Simulation summary

formula; case; method; remark; ΔE_seg (bulk Ir substitutional reference, negative = exothermic segregation) [eV]
Sc at the fcc Ir Σ5 (210)[001] symmetric tilt GB; solute at the most compressed Ir site of the GB, 1 atom per 0.83 nm²; DFT (r2SCAN); this method missed its lab check; 0.06